Calculations on BaMgAg2In2 (P-3m1, no. 164) with r2SCAN meta-GGA yield a formation energy of -0.34 eV per atom. Calculations on Rb2BaCd2Se4 (C2/m) with DFT (PBEsol) yield a conduction-band effective mass of 0.21 m_e. Calculations on Fe3Co3Pt2Ni2 (P4mm) with r2SCAN meta-GGA yield a formation energy of -0.17 eV per atom. Calculations on Y3MnAl3Si2 (P-62m, no. 189) with MACE-MPA-0 (machine-learned potential) (remark: not the ground state) yield a GH of 61.42 GPa, a VRH Young's modulus of 147.8 GPa, an elastic stiffness c11 of 138.2 GPa, an elastic stiffness c12 of 36.60 GPa, an elastic stiffness c13 of 56.86 GPa and an elastic stiffness c33 of 184.9 GPa. With HSE06 hybrid DFT, we obtain for the (10-10) face of Mn6Ge2P (P-62m, no. 189) (film 10.9 angstroms in thickness) (remark: doubtful: it includes the strain energy of another functional's geometry) an E_surf of 1.23 J m-2. With r2SCAN meta-GGA, we obtain for the (010) face of Hf2Zr2NbN5 (Imm2, no. 44) (film 9.0 angstroms in thickness) a DOS within ~0.2 eV of EF of 0.350 states/eV per atom. Calculations on Hg-site Mg (MgHg) in ordered Cd0.75Hg0.25S (Pm, no. 6) (on 1 of 4 sublattice sites) with r2SCANh+SOC yield a calculated maximum gap around the Fermi energy of 1.939 eV and a calculated electronic gap between occupied and empty levels of 1.939 eV. With DFT (PBEsol), we obtain for Fe-site Ru (RuFe) in tetragonal iron disilicide (on 1 of 8 sublattice sites) a DOS within ~0.4 eV of EF of 0.402 states/eV per atom. With r2SCAN meta-GGA, we obtain for the (001) face of AgAu3Sn (C2/c, no. 15) (film 9.7 angstroms in thickness) (remark: doubtful: the cells may differ in a second way, such as a distortion that only some of them made, so their differences needn't come from the stated change) an E_vac − EF of 4.73 eV. Calculations on the (0001) face of Pd3In (P63/mmc, no. 194) (film 11.3 angstroms in thickness) with HSE06 hybrid DFT (remark: doubtful: it includes the strain energy of another functional's geometry) yield an E_surf of 1.20 J m-2. With rVV10, we obtain for substitutional Zn (ZnC) (site 1 of 2) in 2H graphite (carbon) (on 1 of 48 sublattice sites) (remark: doubtful: the cell's symmetry or starting geometry may have kept it from a lower structure) a substitution energy of 9.58 eV. With r2SCAN meta-GGA, we obtain for ZrCr6P4 (P-6m2, no. 187) an a-axis lattice constant of 7.024 Å and a c-axis length of 3.182 Å.